DFT results

Crystal; Symmetry; Method; Remark; Highest zone-centre vibration of the computed cell [cm⁻¹]
CsKLiInCl6; P3m1; r2SCAN; doubtful: two programs disagree under PBEsol; 341.2